DFT results

Crystal & Symmetry & Theory & Theoretical E$_{gap}$ [eV] \\
\hline
potassium triselenide & Cmc2$_1$ & an optimally tuned hybrid with spin-orbit coupling & 2.2 \\
Si$_2$O$_3$F$_2$ & P2$_1$3 & r2SCAN+rVV10 & 7.0 \\
CsNa(IO3)2 & R3 & r²SCAN & 3.8 \\
barium hydride fluoride & P4/nmm & HSE & 4.1 \\